ZrTiH₂ (Pmmm, orthorhombic), +3% uniaxial strain along [010] | GGA-PBEsol | longest center-to-vertex distance in the Zr coordination polyhedron 2.018 Å | average transverse strain -0.885 %
Hf₃ZrTiN₅ (Imm2, orthorhombic), -0.75% biaxial strain in the (001) plane | r²SCAN | longest center-to-vertex distance in the Zr coordination polyhedron 2.306 Å | lattice strain Δd/d_0 of the (001) planes 0.519 %
HfZrSe₄ (Pc, monoclinic), -1% biaxial strain in the (010) plane | GGA-PBE | longest center-to-vertex distance in the Zr coordination polyhedron 2.846 Å | lattice strain Δd/d_0 of the (010) planes 0.663 %
Zr3TiN4 (Pmmm), +0.8% biaxial strain in the (010) plane | GGA-PBE | longest center-to-vertex distance in the Zr coordination polyhedron 2.322 Å | lattice strain Δd/d_0 of the (010) planes -0.380 %
ZrO2 (Pca21), -2% biaxial strain in the (001) plane | GGA-PBEsol | longest center-to-vertex distance in the Zr coordination polyhedron 2.223 Å | lattice strain Δd/d_0 of the (001) planes 1.420 %
HfZrTi2O8 (Pm), -2% uniaxial strain along [001] | GGA-PBEsol | longest center-to-vertex distance in the Zr coordination polyhedron 2.097 Å | average transverse strain 0.841 %
HfZr₃S₈ (P1, triclinic), -1.6% uniaxial strain along [100] | GGA-PBE | longest center-to-vertex distance in the Zr coordination polyhedron 2.713 Å | average transverse strain 0.330 %
Hf₃ZrO₈ (Pmm2, orthorhombic), +1.5% biaxial strain in the (010) plane | GGA-PBEsol | longest center-to-vertex distance in the Zr coordination polyhedron 2.081 Å | lattice strain Δd/d_0 of the (010) planes -1.176 %
BaAg₂ZrTe₄ (Cmm2, orthorhombic), +1% uniaxial strain along [100] | GGA-PBE | longest center-to-vertex distance in the Zr coordination polyhedron 2.770 Å | average transverse strain -0.380 %
ZrPtGe2 (Pmn21), +3.6% biaxial strain in the (010) plane | GGA-PBEsol | longest center-to-vertex distance in the Zr coordination polyhedron 3.100 Å | lattice strain Δd/d_0 of the (010) planes -4.232 %
MgZrO₃ (Cm, monoclinic), -3.6% biaxial strain in the (001) plane | r²SCAN | longest center-to-vertex distance in the Zr coordination polyhedron 2.260 Å | lattice strain Δd/d_0 of the (001) planes 3.159 %
HfZrW₂Mo₂ (Imm2, orthorhombic), +1.5% biaxial strain in the (001) plane | GGA-PBEsol | longest center-to-vertex distance in the Zr coordination polyhedron 3.288 Å | lattice strain Δd/d_0 of the (001) planes -1.613 %
ZrTiV₂N₄ (P2/m, monoclinic), -2.4% biaxial strain in the (001) plane | r²SCAN (remark: doubtful) | longest center-to-vertex distance in the Zr coordination polyhedron 2.184 Å | lattice strain Δd/d_0 of the (001) planes 1.965 %
SrPbZrTiO₆ (Pmm2, orthorhombic), +1.5% uniaxial strain along [001] | GGA-PBE | longest center-to-vertex distance in the Zr coordination polyhedron 2.349 Å | average transverse strain -0.346 %
RbLaZr2O6 (Amm2), +0.8% biaxial strain in the (001) plane | GGA-PBE | longest center-to-vertex distance in the Zr coordination polyhedron 2.162 Å | lattice strain Δd/d_0 of the (001) planes -0.562 %
HfZrSi₂ (P2₁/m, monoclinic), +0.5% biaxial strain in the (001) plane | GGA-PBE | longest center-to-vertex distance in the Zr coordination polyhedron 2.911 Å | lattice strain Δd/d_0 of the (001) planes -0.400 %